Computed values

1. Hg₂CdTeSe₂(010) (Cmc2₁, #36): r2SCAN+rVV10 surface energy per unit area 0.3 J/m²
2. La₂GaN₃(010) (C2/c, #15): DFT (r2SCAN) surface energy per unit area 1.1 J/m²
3. La₁₅CuO₂₄(101̄) (C2, #5): DFT (r2SCAN) surface energy per unit area 1.3 J/m²
4. Bi₂In₄S₉(101) (P2₁/m, #11): r2SCAN+rVV10 surface energy per unit area 0.4 J/m²
5. SrScHf₂N₄(311̄) (C2/m, #12): DFT (r2SCAN) surface energy per unit area 1.1 J/m²
6. SmRu₂Si₂(103) (I4/mmm, #139): DFT-LDA surface energy per unit area 2.0 J/m²
7. GaB₄As₅(001) (I4̄m2, #119): r2SCAN+rVV10 surface energy per unit area 1.2 J/m²
8. ZnIn₁₀Al₈SiP₂₀(100) (P1, #1): r2SCAN+rVV10 (remark: may be polar) surface energy per unit area 1.2 J/m²
9. KSn₂I₄Cl(001) (Cmcm, #63): DFT (r2SCAN) surface energy per unit area 0.1 J/m²
10. CsAuIn₂S₄(101̄0) (P3̄m1, #164): r2SCAN+rVV10 surface energy per unit area 0.5 J/m²
11. Mg3ZnS4 (Pmn21), (100) surface: DFT (r2SCAN) surface energy per unit area 0.6 J/m²
12. Ti6C2O (P42/mnm), (101) surface: DFT (r2SCAN) surface energy per unit area 2.6 J/m²
13. Ba₂ZnSe₃(110) (Pnma, #62): r2SCAN+rVV10 surface energy per unit area 0.6 J/m²
14. Ni₂Pb₃Bi₄(013) (Pmn2₁, #31), non-spin-polarized: DFT (r2SCAN) surface energy per unit area 0.2 J/m²
15. BeGeAs₂(101) (I4̄2d, #122): DFT (r2SCAN) surface energy per unit area 1.0 J/m²
16. Cu₂NiAl(001) (P4/mmm, #123), non-spin-polarized: DFT (r2SCAN) surface energy per unit area 1.9 J/m²